Calculated properties

ordered Sn<sub>0.5</sub>Ge<sub>0.5</sub>As [I-42d] | PBEsol | minimum optical phonon frequency ω<sub>min</sub> at the Γ point (imaginary modes negative) 34.64 cm⁻¹